Computed values

DD-PBE0 on HSE06 geometries gives a Ni substitutional on Hf (Ni_Hf) in hafnon (HfSiO4) (charge 0, spin 1, about C1 symmetry, nucleus: Ni with 6 O at 2.02 to 2.21 Å, part of the defect and with the most spin) (remark: transition-metal guests' couplings missed their lab check; much of the isotropic part may be the PAW potential's error; the orbital term is left out, and may be large) a ⁶¹Ni isotropic hyperfine coupling constant a_iso of 73.8 MHz. hybrid DFT (HSE06) predicts that a Ni substitutional on B (Ni_B) in c-BN (charge 0, spin 3/2, about Td symmetry, nucleus: Ni with 4 N at 1.79 Å, part of the defect and with the most spin) (remark: transition-metal guests' couplings missed their lab check; much of the isotropic part may be the PAW potential's error; the orbital term is left out, and may be large) has a ⁶¹Ni isotropic hyperfine coupling constant a_iso of 53.9 MHz.